Relaxed structures from a DFT study of these cases:
- an O vacancy with added H near the interface of SiO2 on Si(001)
- an O vacancy near the interface of SiO2 on Si(001)

They can include metastable forms and reference structures, such as a clean host or a free molecule. Learned potentials proposed many of the starting structures, and made any amorphous part.

A periodic cell (H7O85Si166, charge -1), relaxed in r2SCAN:
258
Lattice="12.1738 0 0 0 12.1738 0 -0.3008 0.1299 29.8115" pbc="T T T"
O 5.982 6.059 0.105
Si 9.361 11.254 0.105
O 3.82 1.388 0.202
Si 2.466 8.945 0.39
Si 2.269 0.924 0.534
O 10.423 10.093 0.461
Si 4.493 5.549 0.645
Si 11.727 7.681 0.624
Si 7.119 10.562 0.624
Si 5.295 1.924 0.697
Si 11.915 3.904 0.722
Si 7.468 6.601 0.685
Si 9.568 3.28 0.892
O 9.883 0.304 1.011
Si 2.331 10.978 1.666
Si 3.523 7.339 1.817
Si 6.121 0.077 1.918
Si 1.121 2.43 1.943
Si 7.21 8.583 1.927
Si 10.911 9.437 1.911
Si 8.419 4.952 2.042
Si 12.104 5.867 1.968
Si 4.824 3.731 2.074
Si 9.668 1.393 2.219
Si 4.179 11.555 3.137
Si 1.767 6.636 3.248
Si 5.331 8.004 3.234
Si 0.523 10.413 3.151
Si 2.921 3.134 3.313
Si 9.047 9.09 3.322
Si 7.81 0.684 3.43
Si 11.59 1.777 3.444
Si 6.646 4.272 3.412
Si 10.257 5.548 3.382
Si 1.128 8.543 4.532
Si 3.548 1.211 4.556
Si 5.996 6.171 4.635
Si 4.755 9.798 4.621
Si 10.884 3.672 4.689
Si 2.365 4.913 4.715
Si 8.447 10.955 4.663
Si -0.041 12.101 4.713
Si 7.208 2.471 4.789
Si 9.658 7.338 4.751
Si 1.784 0.6 6.011
Si 5.333 1.824 6.016
Si 0.525 4.299 6.044
Si 4.204 5.522 6.03
Si 7.805 6.725 6.048
Si 11.527 7.964 6.012
Si 2.933 9.148 5.964
Si 6.597 10.36 6.002
Si 10.269 11.547 6.037
Si 9.072 3.062 6.072
Si 9.677 1.217 7.388
Si 1.147 2.446 7.363
Si 4.778 3.669 7.372
Si 8.434 4.893 7.403
Si -0.072 6.128 7.386
Si 3.567 7.344 7.371
Si 7.205 8.546 7.394
Si 10.883 9.747 7.411
Si 2.359 10.956 7.373
Si 5.986 12.182 7.372
Si 7.828 0.622 8.717
Si 11.498 1.849 8.737
Si 2.961 3.071 8.734
Si 6.605 4.258 8.744
Si 10.272 5.51 8.744
Si 1.754 6.714 8.744
Si 4.171 11.564 8.742
Si 5.391 7.925 8.756
Si 9.042 9.128 8.756
Si 0.534 10.385 8.753
Si -0.071 0.045 10.111
Si 3.565 1.24 10.087
Si 7.237 2.439 10.095
Si 10.9 3.682 10.104
Si 2.369 4.886 10.111
Si 5.991 6.077 10.119
Si 9.634 7.294 10.127
Si 1.123 8.537 10.087
Si 4.782 9.751 10.104
Si 8.435 10.977 10.081
Si 5.401 1.838 11.435
Si 11.477 7.91 11.45
Si 2.95 9.121 11.437
Si 6.608 10.382 11.443
Si 10.252 11.609 11.434
Si 1.745 0.671 11.479
Si 9.058 3.079 11.451
Si 0.567 4.261 11.479
Si 4.178 5.477 11.505
Si 7.815 6.66 11.502
Si 2.338 10.963 12.744
Si 9.687 1.275 12.803
Si 4.794 3.621 12.841
Si -0.038 6.091 12.809
Si 3.534 7.322 12.843
Si 7.178 8.537 12.774
Si 10.831 9.756 12.751
Si 6.004 12.208 12.812
Si 1.175 2.471 12.919
Si 8.446 4.838 12.905
Si 7.839 0.726 14.145
Si 8.984 9.179 14.099
Si 0.508 10.33 14.061
Si 4.142 11.557 14.114
Si 11.461 1.904 14.232
Si 10.357 5.455 14.176
Si 1.751 6.664 14.24
Si 5.365 7.972 14.164
Si 3.039 3.048 14.306
Si 6.569 4.217 14.261
Si 9.709 7.357 15.379
Si 8.383 11.046 15.434
Si -0.108 12.138 15.407
Si 5.96 6.151 15.489
Si 1.094 8.544 15.494
Si 4.761 9.791 15.543
Si 3.593 1.112 15.599
Si 7.161 2.382 15.717
Si 11.006 3.727 15.682
Si 2.376 4.868 15.666
Si 7.944 6.566 16.636
Si 10.312 11.339 16.727
Si 1.77 0.145 16.78
Si 8.918 3.537 16.838
Si 11.304 8.363 16.764
Si 2.815 9.389 16.829
Si 6.442 10.923 16.761
Si 5.538 1.055 16.98
Si 4.25 5.564 16.978
Si 0.557 4.635 17.117
O 8.279 5.035 17.107
O 10.757 9.838 17.227
O 2.292 10.857 17.339
H 4.765 4.367 17.715
O 7.883 7.6 17.912
H 10.076 12.184 17.928
O 1.256 0.907 18.123
O 11.554 7.632 18.179
O 3.078 8.455 18.169
O 6.888 10.137 18.153
O 1.032 3.531 18.312
O 9.175 3.039 18.392
Si 4.133 7.288 18.616
Si 7.029 8.653 18.788
O 10.371 5.348 18.883
O 5.545 8.038 18.926
Si 1.572 2.207 19.026
Si 4.596 1.384 19.18
O 3.195 2.237 19.239
Si 11.062 6.718 19.395
Si 9.638 4.076 19.548
O 4.318 12.055 19.784
O 3.731 6.701 20.113
O 5.627 2.146 20.187
H 10.079 7.443 20.199
O 7.801 8.807 20.2
O 0.208 6.36 20.272
O 0.786 1.968 20.439
O 8.398 4.619 20.419
O 10.699 3.352 20.492
H 2.169 10.962 20.595
O 6.079 5.717 20.806
H 2.468 7.789 20.999
Si 3.488 11.403 21.035
O 8.009 1.464 21.078
O 8.706 11.132 21.108
O 10.605 0.829 21.152
Si 11.536 2.171 21.167
Si 4.71 6.359 21.381
Si 6.557 2.027 21.501
Si 7.283 4.915 21.521
Si 8.148 9.671 21.518
Si 9.112 0.421 21.64
Si 0.604 6.891 21.738
O 1.855 7.909 21.735
O 4.301 10.152 21.669
O 6.741 3.511 22.129
O 3.34 0.362 22.192
O 5.068 7.711 22.182
O 4.015 5.255 22.34
O 11.517 7.683 22.328
O 9.289 9.004 22.43
O 6.791 9.766 22.382
O 5.862 1.07 22.624
Si 5.272 9.262 22.586
O 11.77 2.64 22.704
O 0.864 5.579 22.651
O 7.808 5.833 22.755
Si 4.335 1.138 23.193
O 3.913 2.693 23.172
O 10.034 4.636 23.221
O 9.019 0.493 23.26
Si 10.416 8.276 23.304
Si 3.906 4.238 23.594
Si 11.013 3.505 23.839
Si 8.973 5.675 23.867
Si 1.106 5.257 24.205
O 9.696 7.09 24.155
O 4.987 9.432 24.184
O 11.203 9.265 24.319
O 2.51 4.5 24.359
O 11.28 0.24 24.492
Si 9.825 0.931 24.58
O 4.233 0.451 24.667
O 10.061 2.525 24.706
O 5.083 4.511 24.684
O -0.053 4.256 24.752
O 1.1 6.642 25.032
O 1.677 11.995 24.98
O 4.824 7.053 25.118
O 8.398 5.102 25.258
Si 5.444 8.511 25.44
O 7.071 8.509 25.609
Si 0.208 12.182 25.636
Si 3.081 12.278 25.751
O 9.028 0.455 25.883
Si 4.969 5.626 25.855
Si 11.164 9.427 25.93
O 9.584 9.444 26.246
O -0.254 10.8 26.386
Si 1.122 7.38 26.468
O 2.273 8.521 26.457
O 0.314 1.362 26.562
O 2.914 1.398 26.724
Si 7.764 5.082 26.736
O 6.302 5.766 26.747
O 11.883 8.161 26.662
Si 8.041 9.271 26.67
O 3.316 11.006 26.716
O 3.707 5.269 26.779
O 7.423 10.761 26.839
O 4.823 8.972 26.868
O 7.461 3.565 27.187
Si 3.325 9.476 27.233
Si 8.255 12.107 27.181
Si 1.568 1.947 27.452
O 1.77 3.565 27.605
O 1.407 6.223 27.588
O 8.749 5.888 27.746
O 7.248 1.048 27.752
Si 2.497 5.02 27.809
O 8.088 8.458 28.065
Si 7.28 2.526 28.403
O 9.311 11.751 28.353
Si 8.726 7.147 28.801
O 3.009 9.369 28.818
O 1.278 1.223 28.874
H -0.163 4.267 29.122
O 5.889 2.629 29.242
H 6.027 10.48 29.194
O 8.562 2.789 29.344
O 3.165 5.154 29.279
O 10.26 7.442 29.307
O 0.667 8.455 29.802

A periodic cell (H7O85Si166, net moment 1 μB), relaxed in r2SCAN:
258
Lattice="12.1738 0 0 0 12.1738 0 -0.3008 0.1299 29.8115" pbc="T T T"
O 5.979 6.064 0.105
Si 9.359 11.255 0.106
O 3.815 1.389 0.208
Si 2.463 8.949 0.393
Si 2.264 0.926 0.533
O 10.418 10.092 0.465
Si 4.489 5.553 0.643
Si 11.727 7.681 0.625
Si 7.116 10.565 0.623
Si 5.291 1.925 0.698
Si 11.91 3.908 0.724
Si 7.465 6.607 0.679
Si 9.564 3.282 0.891
O 9.882 0.302 1.016
Si 2.324 10.982 1.67
Si 3.52 7.342 1.818
Si 6.116 0.078 1.918
Si 1.116 2.433 1.943
Si 7.206 8.587 1.926
Si 10.907 9.436 1.913
Si 8.416 4.957 2.039
Si 12.101 5.869 1.972
Si 4.821 3.735 2.073
Si 9.663 1.395 2.218
Si 4.173 11.558 3.138
Si 5.327 8.008 3.234
Si 0.516 10.417 3.154
Si 2.916 3.138 3.312
Si 1.764 6.64 3.25
Si 9.042 9.092 3.323
Si 7.805 0.686 3.429
Si 11.584 1.781 3.445
Si 6.643 4.278 3.411
Si 10.252 5.552 3.382
Si 1.122 8.547 4.534
Si 3.542 1.215 4.555
Si 5.992 6.177 4.635
Si 4.749 9.801 4.621
Si 10.879 3.675 4.689
Si 2.361 4.916 4.716
Si 8.441 10.958 4.663
Si 12.124 12.106 4.716
Si 7.203 2.475 4.786
Si 9.653 7.341 4.752
Si 1.778 0.604 6.011
Si 5.327 1.828 6.013
Si 0.521 4.302 6.043
Si 4.2 5.526 6.029
Si 7.801 6.73 6.05
Si 11.522 7.967 6.013
Si 2.927 9.152 5.966
Si 6.591 10.364 6.002
Si 10.259 11.552 6.04
Si 9.065 3.066 6.071
Si 9.664 1.222 7.391
Si 1.142 2.448 7.362
Si 4.774 3.673 7.37
Si 8.429 4.895 7.403
Si 12.096 6.13 7.386
Si 3.561 7.347 7.371
Si 7.201 8.553 7.397
Si 10.876 9.751 7.412
Si 2.353 10.961 7.374
Si 5.978 12.187 7.369
Si 7.813 0.629 8.723
Si 11.491 1.849 8.734
Si 2.958 3.074 8.73
Si 6.6 4.26 8.744
Si 10.266 5.512 8.743
Si 1.748 6.716 8.743
Si 4.166 11.569 8.741
Si 5.385 7.931 8.755
Si 9.036 9.136 8.76
Si 0.527 10.389 8.752
Si -0.078 0.05 10.111
Si 3.564 1.247 10.087
Si 7.219 2.445 10.105
Si 10.89 3.68 10.1
Si 2.363 4.885 10.108
Si 5.986 6.08 10.114
Si 9.628 7.296 10.125
Si 1.119 8.541 10.085
Si 4.779 9.758 10.103
Si 8.425 10.986 10.086
Si 11.471 7.914 11.444
Si 2.946 9.13 11.431
Si 6.601 10.387 11.45
Si 10.248 11.614 11.438
Si 1.745 0.675 11.471
Si 5.387 1.839 11.459
Si 9.05 3.077 11.451
Si 0.558 4.255 11.473
Si 4.173 5.479 11.499
Si 7.806 6.667 11.497
Si 10.823 9.758 12.748
Si 2.345 10.976 12.735
Si 9.671 1.275 12.813
Si -0.045 6.087 12.794
Si 3.546 7.33 12.827
Si 7.172 8.54 12.775
Si 6.005 12.208 12.834
Si 1.166 2.47 12.918
Si 4.777 3.634 12.86
Si 8.425 4.835 12.893
Si 0.507 10.351 14.034
Si 8.978 9.181 14.098
Si 4.138 11.556 14.125
Si 7.845 0.714 14.177
Si 11.467 1.864 14.233
Si 10.337 5.466 14.151
Si 1.748 6.684 14.206
Si 5.363 7.976 14.168
Si 3.014 3.038 14.324
Si 6.562 4.217 14.271
Si 9.694 7.353 15.37
Si 1.118 8.573 15.441
Si -0.118 12.106 15.441
Si 5.963 6.157 15.493
Si 8.395 11.027 15.467
Si 3.583 1.104 15.621
Si 10.896 3.693 15.639
Si 4.767 9.791 15.554
Si 7.135 2.378 15.731
Si 2.429 4.929 15.657
Si 7.938 6.578 16.653
Si 11.35 8.32 16.703
Si 1.769 0.118 16.8
Si 2.823 9.373 16.827
Si 6.444 10.922 16.781
Si 10.326 11.263 16.78
Si 8.857 3.536 16.879
Si 5.529 1.048 16.997
Si 0.579 4.37 16.958
Si 4.28 5.571 17.016
O 8.266 5.049 17.144
O 10.79 9.755 17.27
O 2.295 10.833 17.35
H 4.759 4.342 17.718
O 7.875 7.621 17.914
O 11.741 7.436 18.002
H 10.103 12.09 17.995
O 1.252 0.862 18.154
O 3.062 8.425 18.158
O 6.886 10.153 18.18
O 1.018 3.466 18.267
O 9.174 3.045 18.415
Si 4.137 7.296 18.645
O 10.463 5.31 18.847
Si 7.03 8.667 18.811
O 5.541 8.06 18.935
Si 1.576 2.161 19.047
Si 4.599 1.377 19.198
O 3.193 2.235 19.235
Si 11.153 6.703 19.308
Si 9.667 4.092 19.556
O 4.309 12.05 19.789
H 10.163 7.542 19.983
O 3.733 6.71 20.133
O 5.626 2.148 20.192
O 0.257 6.376 20.248
O 7.81 8.805 20.216
O 8.442 4.701 20.401
O 0.787 1.983 20.453
O 10.706 3.355 20.509
H 2.155 10.987 20.612
O 6.091 5.732 20.798
O 8.014 1.453 21.06
H 2.466 7.836 21.051
O 8.723 11.127 21.118
Si 3.482 11.406 21.052
O 10.612 0.83 21.154
Si 11.536 2.172 21.192
Si 4.725 6.363 21.395
Si 6.573 2.034 21.499
Si 7.309 4.944 21.509
Si 8.144 9.678 21.538
Si 9.118 0.421 21.645
Si 0.594 6.907 21.736
O 4.278 10.142 21.674
O 1.825 7.949 21.762
O 6.787 3.525 22.094
O 3.358 0.376 22.197
O 5.079 7.718 22.19
O 4.03 5.255 22.342
O 11.46 7.666 22.267
O 6.774 9.796 22.373
O 9.262 9.002 22.466
O 5.878 1.092 22.633
O 0.852 5.597 22.648
Si 5.264 9.27 22.598
O 11.774 2.642 22.722
O 7.816 5.852 22.753
Si 4.35 1.151 23.205
O 3.921 2.702 23.175
O 10.023 4.623 23.223
O 9.02 0.516 23.261
Si 10.412 8.265 23.304
Si 3.908 4.245 23.603
Si 11.012 3.509 23.856
Si 8.972 5.672 23.875
Si 1.103 5.273 24.204
O 9.714 7.077 24.166
O 4.983 9.437 24.193
O 2.505 4.511 24.349
O 11.234 9.239 24.302
O 11.283 0.24 24.485
Si 9.829 0.935 24.588
O 4.244 0.458 24.673
O 10.071 2.527 24.727
O 5.083 4.517 24.692
O -0.055 4.275 24.755
O 1.105 6.658 25.027
O 1.685 12.003 24.972
O 4.821 7.057 25.123
O 8.385 5.101 25.259
Si 5.442 8.514 25.448
O 7.07 8.51 25.606
Si 0.214 12.182 25.628
Si 3.085 12.283 25.753
O 9.029 0.452 25.885
Si 4.967 5.632 25.865
Si 11.171 9.423 25.915
O 9.586 9.449 26.207
O -0.246 10.796 26.369
Si 1.121 7.385 26.471
O 2.273 8.525 26.467
O 0.315 1.359 26.558
O 2.915 1.402 26.726
Si 7.758 5.082 26.741
O 11.88 8.161 26.664
Si 8.05 9.273 26.657
O 3.317 11.009 26.716
O 3.701 5.269 26.78
O 6.299 5.772 26.757
O 7.427 10.76 26.837
O 4.823 8.976 26.876
O 7.453 3.564 27.188
Si 3.325 9.481 27.239
Si 8.256 12.105 27.183
Si 1.566 1.947 27.451
O 1.764 3.565 27.608
O 1.401 6.222 27.585
O 8.749 5.882 27.748
O 7.247 1.046 27.754
Si 2.491 5.02 27.811
O 8.111 8.461 28.053
Si 7.275 2.525 28.403
O 9.312 11.75 28.355
Si 8.73 7.148 28.796
O 3.008 9.379 28.825
O 1.274 1.223 28.874
H -0.164 4.272 29.125
O 5.886 2.627 29.244
H 6.023 10.48 29.194
O 8.557 2.791 29.345
O 3.159 5.158 29.281
O 10.262 7.436 29.312
O 0.667 8.457 29.806

A periodic cell (H7O85Si166, charge +1), relaxed in r2SCAN:
258
Lattice="12.1738 0 0 0 12.1738 0 -0.3008 0.1299 29.8115" pbc="T T T"
O 0.968 8.329 -0.002
O 5.976 6.069 0.106
Si 9.358 11.257 0.107
O 3.812 1.392 0.213
Si 2.462 8.954 0.396
Si 2.26 0.93 0.533
O 10.414 10.09 0.469
Si 4.487 5.556 0.641
Si 11.728 7.682 0.626
Si 7.113 10.568 0.623
Si 5.289 1.927 0.698
Si 11.908 3.912 0.725
Si 7.464 6.613 0.673
Si 9.561 3.285 0.889
O 9.882 0.301 1.02
Si 2.32 10.986 1.673
Si 3.519 7.346 1.82
Si 6.112 0.08 1.919
Si 1.113 2.436 1.944
Si 7.204 8.59 1.925
Si 10.905 9.436 1.914
Si 8.414 4.963 2.037
Si 12.101 5.871 1.976
Si 4.819 3.739 2.072
Si 9.66 1.397 2.217
Si 4.17 11.561 3.138
Si 5.325 8.012 3.234
Si 0.511 10.42 3.156
Si 2.914 3.142 3.311
Si 1.763 6.644 3.253
Si 9.038 9.094 3.324
Si 7.801 0.689 3.429
Si 11.581 1.785 3.445
Si 6.642 4.284 3.409
Si 10.249 5.555 3.383
Si 1.119 8.551 4.536
Si 3.539 1.22 4.554
Si 5.99 6.182 4.635
Si 4.745 9.804 4.622
Si 10.876 3.678 4.689
Si 2.36 4.92 4.717
Si 8.436 10.961 4.663
Si 12.118 12.11 4.718
Si 7.2 2.48 4.784
Si 9.649 7.344 4.754
Si 1.773 0.608 6.01
Si 5.324 1.832 6.011
Si 0.518 4.305 6.043
Si 4.199 5.531 6.029
Si 11.517 7.971 6.015
Si 2.923 9.156 5.967
Si 6.587 10.367 6.002
Si 10.251 11.556 6.043
Si 9.061 3.069 6.07
Si 7.797 6.734 6.053
Si 9.654 1.227 7.396
Si 1.139 2.451 7.363
Si 4.772 3.677 7.368
Si 8.425 4.896 7.403
Si 12.092 6.133 7.386
Si 3.558 7.351 7.372
Si 7.197 8.558 7.4
Si 10.87 9.756 7.413
Si 2.349 10.967 7.375
Si 5.973 12.192 7.368
Si 7.8 0.634 8.731
Si 11.485 1.851 8.732
Si 2.957 3.077 8.728
Si 6.596 4.262 8.746
Si 10.261 5.515 8.742
Si 1.744 6.719 8.743
Si 4.162 11.575 8.741
Si 5.38 7.936 8.757
Si 9.032 9.144 8.765
Si 0.522 10.394 8.752
Si -0.084 0.054 10.112
Si 3.565 1.254 10.089
Si 7.203 2.449 10.119
Si 10.88 3.678 10.097
Si 2.36 4.886 10.105
Si 5.983 6.082 10.111
Si 9.621 7.299 10.123
Si 1.116 8.546 10.082
Si 4.777 9.765 10.103
Si 8.419 10.996 10.095
Si 11.464 7.923 11.437
Si 2.942 9.139 11.427
Si 10.248 11.62 11.447
Si 1.745 0.675 11.464
Si 5.372 1.84 11.486
Si 9.043 3.075 11.454
Si 0.55 4.253 11.464
Si 4.169 5.482 11.496
Si 7.798 6.674 11.496
Si 6.594 10.393 11.457
Si 2.348 10.985 12.734
Si 9.656 1.279 12.83
Si -0.053 6.086 12.776
Si 3.557 7.338 12.814
Si 7.167 8.544 12.778
Si 10.818 9.759 12.752
Si 1.155 2.468 12.913
Si 4.761 3.652 12.882
Si 8.405 4.833 12.883
Si 6.006 12.207 12.855
Si 0.507 10.363 14.021
Si 10.318 5.485 14.122
Si 8.972 9.183 14.101
Si 4.134 11.555 14.136
Si 7.851 0.701 14.209
Si 11.48 1.832 14.242
Si 1.741 6.71 14.167
Si 5.361 7.981 14.175
Si 2.981 3.019 14.345
Si 6.556 4.219 14.284
Si 9.681 7.35 15.365
Si 1.139 8.591 15.411
Si 5.964 6.161 15.5
Si 8.408 11.009 15.503
Si -0.125 12.076 15.476
Si 3.575 1.092 15.648
Si 10.809 3.69 15.608
Si 4.772 9.791 15.568
Si 7.113 2.373 15.743
Si 2.464 5.004 15.653
Si 7.934 6.584 16.669
Si 11.389 8.264 16.66
Si 1.768 0.088 16.823
Si 0.637 4.124 16.784
Si 2.832 9.358 16.831
Si 6.446 10.918 16.802
Si 10.345 11.187 16.831
Si 8.807 3.529 16.917
Si 5.525 1.041 17.017
Si 4.307 5.573 17.053
O 8.261 5.056 17.171
O 10.833 9.673 17.299
O 2.295 10.808 17.369
H 4.744 4.31 17.717
O 11.851 7.258 17.86
O 7.871 7.635 17.919
H 10.134 11.991 18.062
O 1.25 0.827 18.184
O 1.017 3.409 18.174
O 3.053 8.398 18.154
O 6.884 10.162 18.206
O 9.166 3.037 18.436
Si 4.141 7.3 18.675
O 10.538 5.252 18.809
Si 7.033 8.674 18.834
O 5.54 8.07 18.945
Si 1.584 2.129 19.06
Si 4.6 1.373 19.215
O 3.192 2.245 19.227
Si 11.221 6.665 19.231
Si 9.679 4.097 19.563
H 10.222 7.572 19.797
O 4.288 12.05 19.791
O 5.626 2.149 20.199
O 0.291 6.387 20.223
O 3.731 6.716 20.153
O 7.822 8.799 20.231
O 0.78 2.03 20.449
O 8.468 4.768 20.374
O 10.691 3.357 20.536
H 2.133 11.013 20.634
O 6.098 5.743 20.792
O 8.019 1.438 21.045
H 2.463 7.873 21.093
O 8.747 11.12 21.125
Si 3.469 11.411 21.07
O 10.623 0.83 21.154
Si 11.53 2.179 21.215
Si 4.737 6.368 21.41
Si 6.59 2.038 21.5
Si 7.33 4.967 21.496
Si 9.127 0.418 21.649
Si 8.14 9.684 21.555
Si 0.575 6.928 21.726
O 4.251 10.133 21.677
O 1.787 7.991 21.77
O 6.83 3.535 22.063
O 3.374 0.389 22.203
O 5.089 7.726 22.194
O 11.407 7.667 22.203
O 4.041 5.257 22.346
O 6.752 9.832 22.353
O 9.226 9.001 22.51
O 5.892 1.112 22.642
O 0.833 5.624 22.644
Si 5.256 9.282 22.604
O 11.783 2.645 22.737
O 7.827 5.869 22.746
Si 4.364 1.163 23.218
O 3.927 2.711 23.177
O 10.01 4.606 23.222
O 9.026 0.535 23.26
Si 10.408 8.257 23.3
Si 3.908 4.252 23.611
Si 11.011 3.513 23.871
Si 8.973 5.668 23.878
Si 1.097 5.294 24.201
O 9.738 7.059 24.169
O 4.983 9.445 24.197
O 2.494 4.521 24.332
O 11.261 9.216 24.285
O 11.289 0.241 24.476
Si 9.837 0.936 24.595
O 4.255 0.466 24.681
O 10.082 2.527 24.745
O 5.08 4.523 24.699
O -0.061 4.298 24.755
O 1.112 6.674 25.025
O 1.696 12.009 24.966
O 4.819 7.063 25.124
O 8.372 5.103 25.256
Si 5.443 8.518 25.453
O 7.07 8.512 25.601
Si 0.222 12.182 25.62
Si 3.092 0.115 25.758
O 9.035 0.447 25.885
Si 4.963 5.64 25.872
Si 11.178 9.419 25.898
O 9.588 9.454 26.171
O -0.239 10.792 26.352
Si 1.121 7.392 26.476
O 2.272 8.531 26.477
O 0.318 1.356 26.554
Si 8.059 9.275 26.645
O 2.917 1.407 26.728
Si 7.753 5.083 26.743
O 11.876 8.163 26.664
O 3.32 11.014 26.72
O 3.693 5.275 26.778
O 6.295 5.778 26.764
O 7.432 10.759 26.834
O 4.824 8.979 26.881
O 7.447 3.566 27.186
Si 3.326 9.487 27.245
Si 8.258 12.105 27.183
Si 1.565 1.949 27.451
O 1.76 3.568 27.608
O 1.393 6.224 27.585
O 8.75 5.88 27.747
O 7.25 1.047 27.752
Si 2.485 5.023 27.811
O 8.132 8.466 28.04
Si 7.274 2.525 28.402
O 9.313 11.749 28.357
Si 8.735 7.149 28.79
O 3.012 9.387 28.832
O 1.271 1.227 28.875
H -0.162 4.279 29.128
O 5.885 2.625 29.245
H 6.019 10.481 29.196
O 8.555 2.795 29.344
O 3.155 5.163 29.281
O 10.265 7.431 29.315
